First-principles data

Formula  Symmetry  System  Functional  Remark  Result
clean (0001) surface of ruthenium  -  reaction [C5HF6O2]* + HfCp(NMe2)3 → NMe2* + [C5HF6O2]Hf(C5H5)(NMe2)2* (HfCp(NMe2)3 = (cyclopentadienyl)tris(dimethylamido)hafnium) at a full inhibitor layer of hexafluoroacetylacetone (enol) (bound by Hhfac → C5HO2F6* + ½ H2; 2.5 per nm²), 1.57 nm² supercell, gas pressure 10 Pa  transition-state theory on r2SCAN+rVV10  not checked against measurements; from a constrained structure, not a true saddle; the final products' energy is unknown; with estimated vibrations  log10 of the site-normalised net rate (s⁻¹) at 150 °C, parallel reactions not considered -44.0; log10 of the site-normalised net rate (s⁻¹) at 250 °C, parallel reactions not considered -36.9; log10 of the site-normalised net rate (s⁻¹) at 350 °C, parallel reactions not considered -32.1
transition state of the gas-phase ligand exchange Ru(C2H5)Cp(CO)2 + AlI3 → RuCpI(CO)2 + Al(C2H5)I2  -  singlet-state reaction  ωB97X-D3(BJ)  -  r_Al–C (forming bond) 1.96 Å; Al–C Mayer bond order (forming bond) 0.96
interstitial hydrogen in amorphous indium gallium zinc oxide (In:Ga:Zn = 5:1:3)  -  average over samples  HISS  a learned potential made the glass; not checked against measurements  depth of the (+1/-1) level below the conduction band edge with each charge state at its most stable site and only the hydride counted at -1 -0.83 eV
amorphous HfO$_2$ with 6.7 OH groups/nm²  -  O atom (bonded to H and C; donating an H bond to O) of intact adsorbed acetic acid, adsorbate coverage of 0.84 per nm²  PBEsol ΔSCF on r2SCAN+rVV10 geometries  its lab check passed, but had no case like this; one small patch, and a learned potential made the glass  O 1s binding energy (referenced to the vacuum level of the adsorbate-free surface, calibrated to one measured line) 538.16 eV; O 1s core-level shift with respect to the substrate line 3.64 eV
interstitial oxygen in amorphous indium gallium zinc oxide (In:Ga:Zn = 1:1:4)  -  at a site where it rests at charge 0 as a peroxide ion, with O bonded to Zn at 1.94 Å, Zn at 2.02 Å, Zn at 2.26 Å, and O bonded to In at 2.11 Å, In at 2.19 Å, Fermi level at the conduction band minimum, against ½O2  HISS  a learned potential made the glass; not checked against measurements, and a related check on crystals missed; a single hole may be bound too weakly; one site in one model  charged-state formation energy (q = -1) 0.54 eV
gaseous RuHCl  -  name: chlorohydridoruthenium  CCSD(T)//ωB97X-D3(BJ)  not checked against measurements; a ground state's spin is unsure  IE_v 9.74 eV; adiabatic ionization potential 8.50 eV; electron affinity (vertical) 2.17 eV; adiabatic electron affinity 2.27 eV
clean C54-TiSi$_2$(001)  -  reaction [C4H9O3P]H* + Hf(NMe2)4 → [C4H9O3P]Hf(NMe2)3* + HNMe2 (Hf(NMe2)4 = tetrakis(dimethylamido)hafnium) at a full inhibitor layer of butylphosphonic acid (bound by BuPO3H2 → PC4H10O3* + H*; 3.8 per nm²), less one molecule per cell,, 1.57 nm² supercell  optB88-vdW//r2SCAN+rVV10  not checked against measurements; from a constrained structure, not a true saddle; the slab has a lower form; the true top may be higher  ΔE$_{TS}$ (vs. separated reactants) -0.83 eV; activation barrier relative to the adsorbed state 0.43 eV
a-Si$_3$N$_4$ with 4.3 NH$_2$/nm² and 4.3 NH/nm²  -  reaction N-H* + HfCp(NMe2)3 → N-Hf(C5H5)(NMe2)2* + HNMe2 (HfCp(NMe2)3 = (cyclopentadienyl)tris(dimethylamido)hafnium) at a full inhibitor layer of 1,2,4-triazole (bound by triazole + NH2* → C2H2N3* + NH3; 3.4 per nm²), less one molecule per cell,, 1.16 nm² supercell, gas pressure 10 Pa  transition-state theory on rev-vdW-DF2//r2SCAN+rVV10  not checked against measurements; a lower path may exist; an unconfirmed saddle; its edge-sharing tetrahedra may be unusually reactive; one patch of a glass that a learned potential made; the slab has a lower form; with estimated vibrations  log10 of the site-normalised net rate (s⁻¹) at 150 °C, parallel reactions not considered -13.4; log10 of the site-normalised net rate (s⁻¹) at 250 °C, parallel reactions not considered -11.9; log10 of the site-normalised net rate (s⁻¹) at 350 °C, parallel reactions not considered -10.9
aluminum nitride AlN  -  point defect $\mathrm{Ni_{i}}$, charge state +2, 2 unpaired electrons, free-carrier scattering neglected, directionally averaged  PBEsol (partly with r2SCAN force constants) + T-matrix and Boltzmann transport  the same calculation in r2SCAN missed its lab check on dopants that give free carriers; the defect's scattering is probably a little low; leaves out scattering by the defect's spin or reorientation  κ$_{lat}$(300 K) at a defect concentration of 1×10¹⁷ cm⁻³ 312 W/mK; phonon thermal conductivity at 300 K and a defect density of 1 × 10¹⁸ cm⁻³ 306 W/mK; κ$_L$ at 300 K with 1 × 10¹⁹ defects/cm³ 262 W/mK; κ$_{latt}$(300 K) at a defect concentration of 1×10²⁰ cm⁻³ 138 W/mK; phonon thermal conductivity at 300 K and a defect density of 1 × 10²¹ cm⁻³ 45.8 W/mK
monoclinic ordered Hf$_{0.5}$Zr$_{0.5}$O$_2$  Pc  $\mathrm{Si_{Hf}}$-$\mathrm{H_{i}}$, polar orthorhombic phase, Hf and Zr in alternate (001) planes, charge +1, atom: Si with 6 O at 1.77 to 1.88 Å, part of the defect  HSE06 ΔSCF on r2SCAN geometries  such values missed their lab check; the frozen core may make Si's shifts 10 to 20% too large  Si 2p BE shift referenced to the silicon-on-hafnium defect with charge 0 0.16 eV
gas-phase reaction CH3CH(OH)CH2NCH2 → CH2CHCH2NCH2 + H2O  -  -  ωB97M-V//PBE0-D3(BJ)  not checked against measurements  reaction enthalpy Δ$_r$H at T = 298 K 70.4 kJ/mol
hydrolysis of the Si–O bond in the SiO$_2$ cluster model Si(OH)$_3$-OSiH$_3$ by H2O in aqueous solution  -  no further explicit waters, etchant at 1 mol/L, associative path  ωB97M-V/SMD//B3LYP-D4  this method missed its lab check; the change with temperature is unreliable  ΔG‡ at 80 °C (maximum rise in G from the reactants or any prior minimum) 149.1 kJ/mol; log10 k (Eyring, per bond, k in s⁻¹, 80 °C, pure water) -9.2; ΔG‡ at 160 °C (maximum rise in G from the reactants or any prior minimum) 158.0 kJ/mol; log10 k (Eyring, per bond, k in s⁻¹, 160 °C, pure water) -6.1
substitutional Sb at a top-layer Al site of the Al-terminated Al$_3$Ta(110) surface  -  -  r2SCAN+rVV10 on rescaled rev-vdW-DF2 geometries  the same calculation in rev-vdW-DF2 missed its lab check on pure metals  substitution energy of Sb for Al (Sb referenced to gas-phase SbH$_3$ minus 3/2 H$_2$, Al to solid Al) -1.75 eV; segregation energy E$_{seg}$ with respect to the same type of site at a depth of 5.3 Å (negative if this site is favoured) -1.88 eV
amorphous In-Ga-Zn-O (In:Ga:Zn = 1:2:1)  -  Zn atom (bonded to 4 O; 2.70 Å from the defect) at an O vacancy (charge +2; the missing O was bonded to 3 Ga; nearest metals Ga at 2.0 Å, Ga at 2.1 Å, Ga at 2.2 Å, Zn at 2.7 Å and Zn at 3.1 Å)  LAK on r2SCAN geometries  such values missed their lab check; a learned potential made the glass  ⁶⁷Zn quadrupole coupling constant (C_Q) 35.9 MHz
perovskite SrTiO3 with 1 La for Sr and 1 N for O in 8 formula units  -  lowest arrangement found, stress-free, space group P1, pseudocubic axes a ≤ b ≤ c, single domain at 0 K and fixed strain  r2SCAN+rVV10 with PBEsol's Born charges and ε∞  this method missed its lab check; functionals disagree on whether it's polar; seems to include a switch that may be irreversible; the cell is polar, so this may be a frozen ferroelectric's response; omits the quantum motion that keeps real SrTiO3 non-polar  ε$_r$ along c between E = −1 and +1 MV/cm 253; induced polarization P$_{ind}$ at E = 1 MV/cm (along c, stiffer polarity) 13.75 μC/cm2; U$_{stored}$ (1 MV/cm, E ∥ c, stiffer polarity) 5.47 J/cm³; P$_{ind}$ (1 MV/cm, c axis, softer polarity) 30.80 μC/cm2; W$_{st}$ at 1 MV/cm (field along the softer of ±c) 6.11 J/cm³
O site occupied by C in a stack of amorphous HfO$_2$ between two TaN(001) contacts with an extra 4.8 O per nm²  -  2.0 Å from the outermost atomic plane of the electrode at interface 1, coordinated by 2 Hf and 1 Ta, 8.0×10¹³ cm⁻²  DFT (r2SCAN)  one site in one model; only its sign was checked against measurements  Δφ$_{bn}$ (positive if EWF rises) 0.07 eV
isolated neutral Ar–La atom pair  -  lowest-energy state found, μ > 0 for La(δ+) polarity  scalar-relativistic r2SCAN  -  dipole moment function μ(R) at R = 0.6 Å -0.94 D; dipole moment function μ(R) at R = 0.7 Å -0.37 D; dipole moment function μ(R) at R = 0.8 Å 1.02 D; dipole moment function μ(R) at R = 0.9 Å 1.65 D; dipole moment function μ(R) at R = 1 Å 3.01 D; dipole moment function μ(R) at R = 1.1 Å 3.77 D
reaction Ir(acac)3* + H* → Ir(acac)2* + Hacac* on Al/Ir-terminated IrAl(110)  -  Hacac: acetylacetone (enol), acac: acetylacetonate  harmonic transition-state theory on rev-vdW-DF2  this method missed its lab check on barriers; the path may rise further; only an estimate, as no saddle converged  log10 k$_{fwd}$ (s⁻¹ per site, unit coverages) at 200 °C 0.5; log10 k$_{fwd}$ (s⁻¹ per site, unit coverages) at 300 °C 2.5; log10 k$_{fwd}$ (s⁻¹ per site, unit coverages) at 400 °C 3.9; log10(k$_{rev}$/s⁻¹) at 300 °C, per site at unit coverages -10.8
V_O defect in the interface region of a-HfO$_2$ on a-In$_3$GaZn$_2$O$_8$  -  2.0 Å into the amorphous In3GaZn2O8 from interface 2, total charge +2, reaction: H in the O vacancy + H on a nearby anion → the vacancy + H2  HISS + transition-state theory with a kT/h prefactor  one path at one site in one model; not checked against measurements  log10(k$_f$/s⁻¹) with zero-point energy correction at 125 °C -3.2; log10(k$_f$/s⁻¹) with zero-point energy correction at 400 °C 3.6; log10(k$_{rev}$/s⁻¹) with zero-point energy correction at 125 °C 9.2; log10(k$_{rev}$/s⁻¹) with zero-point energy correction at 400 °C 10.9
interstitial H in amorphous Ga-Zn oxide (Ga:Zn = 1:5)  -  150-atom sample no. 5  DFT (r2SCAN)  a learned potential made the glass; not checked against measurements; the RPA puts such levels lower in energy; the trap may ionise in a larger cell  defect level +1/-1 below E$_C$ (positive = below the CBM), with each charge state at its minimum-energy site -0.58 eV
interstitial H in amorphous In-Zn-O with an In/Zn atomic ratio of 1/5  -  150-atom model no. 1, E$_F$ = E$_{CBM}$, chemical potential from ½H$_2$  DD-PBE0  a learned potential made the glass; not checked against measurements  minimum formation energy among the sites for charge +1 -0.90 eV; minimum formation energy across sites in the -1 charge state, excluding non-hydride configurations at -1 0.49 eV; formation energy at the energetically preferred site for a hydroxyl beside a pair of trapped electrons, net charge -1 -0.11 eV
an isolated pair of neutral Rh and In atoms  -  lowest electronic state found, classical scattering by the repulsive part of the potential, by centre-of-mass energy  scalar-relativistic CCSD(T)  not checked against measurements  cross section for momentum transfer at an energy of 100 eV 5.25 Å²; cross section for momentum transfer at an energy of 300 eV 3.38 Å²
wurtzite GaN alloyed with Zn and Hf at 16.7% and 16.7% of the cation sites, respectively  -  0 GPa, Ga$_{32}$Zn$_8$Hf$_8$N$_{48}$ quasirandom supercell, single configuration  r2SCAN+rVV10  -  volume per cation 23.97 Å³; c/a axial ratio 1.600; mean dimensionless internal parameter, u 0.3814
gaseous CoEt(CO)3  -  name: tricarbonyl(ethyl)cobalt  ωB97M-V//ωB97X-D3(BJ)  -  weight of Co-centered 3d orbitals in the vertical-ionization hole orbital 75 %; weight of C-centered 2p orbitals in the vertical-ionization hole orbital 10 %; weight of O-centered 2p orbitals in the vertical-ionization hole orbital 6 %; weight of C-centered 2s orbitals in the vertical-ionization hole orbital 5 %; RMS radius of the vertically ionized orbital 1.3 Å
amorphous SiO2 with 4.1 OH per nm²  -  reaction [C6H4N3]* + HfCp(NMe2)3 → NMe2* + [C6H4N3]Hf(C5H5)(NMe2)2 (HfCp(NMe2)3 = (cyclopentadienyl)tris(dimethylamido)hafnium) at a full inhibitor layer of benzotriazole (bound by benzotriazole + OH* → C6H4N3* + H2O; 2.1 per nm²), 1.45 nm² cell  r2SCAN+rVV10  an unconfirmed saddle; one patch of a glass that a learned potential made; the slab has a lower form  shorter reacting Hf–N bond distance at the saddle point 2.20 Å; reacting Hf-N distance at the transition state (longer of two) 3.51 Å; shorter reacting N–Si bond distance at the saddle point 1.81 Å; reacting N-Si distance at the transition state (longer of two) 2.66 Å
AlHF$_2$ adsorbate on RuAl(100), Al-terminated  -  -  r2SCAN+rVV10//rev-vdW-DF2  the same calculation in rev-vdW-DF2 missed its lab check on binding energies  ΔG of adsorption at 200 °C and a pressure of 10 Pa, harmonic adsorbate model -1.39 eV; ΔG of adsorption at 300 °C and a pressure of 10 Pa, harmonic adsorbate model -1.12 eV; ΔG of adsorption at 400 °C and a pressure of 10 Pa, harmonic adsorbate model -0.85 eV
Co(0001) with adsorbed CF$_3$ and no other surface species or termination layer  -  molecularly adsorbed at 1.19 per nm²  r2SCAN+rVV10 in VASP  this method missed its lab check  adsorption energy (negative if bound) -1.92 eV
YAG (Al$_5$O$_{12}$Y$_3$)  Ia$\bar{3}$d  point defect $\mathrm{Na_{Y}}$  DD-RSH-CAM  a charge may not be stable; the host's gap may be too wide  ε(+4/+3) − E$_v$ 1.02 eV; E$_c$ − ε(+4/+3) 7.07 eV; ε(+3/+2) − E$_v$ 1.18 eV; E$_c$ − ε(+3/+2) 6.91 eV
amorphous In-Ga-Zn-O (In:Ga:Zn = 2:3:1)  -  In atom (bonded to 5 O at 2.13 to 2.19 Å), quenched, defect-free, sample ID 2  r2SCAN with semicore states  such values missed their lab check, which had only other elements; a learned potential made the glass  indium-115 quadrupolar coupling C_Q 229 MHz
amorphous In-Ga-Zn oxide (In:Ga:Zn = 3:1:2)  -  In atom (bonded to 6 O; 2.43 Å from the defect) at interstitial H (charge -1; as a hydroxyl; nearest metals In at 2.3 Å, In at 2.4 Å, In at 2.4 Å, In at 2.8 Å and In at 2.9 Å)  DFT (r2SCAN)  such values missed their lab check, which had only other elements; a learned potential made the glass; it may ionize in a larger cell; metals trap two of the electrons, and in HSE06 such forms are almost never as stable as charge +1  indium-115 quadrupolar coupling C_Q -221 MHz; quadrupolar asymmetry 0.72
the transition state of the gas-phase silylation HfCl4 + Si2H6 → Hf(SiH3)Cl3 + SiH3Cl  -  singlet path  ωB97X-D3(BJ)  -  imaginary-mode wavenumber (magnitude) 213 1/cm; d(Hf–Si) of the additional bond between the reactants 2.83 Å; Hf–Si Mayer BO (additional inter-reactant bond) 0.33; d(Hf–H) of the additional bond between the reactants 2.24 Å; Hf–H Mayer BO (additional inter-reactant bond) 0.18; Σq_Hirshfeld (atoms of reactant 1) -0.06 e
gas-phase electron-impact dissociative ionization e + MoS$_3$ → MoS$_2$⁺ + S + 2e  -  -  ωB97M-V//ωB97X-D3(BJ)  not checked against measurements; the double hybrid and the other functionals disagree  E$_{th}$ (thermochemical, 0 K) 12.10 eV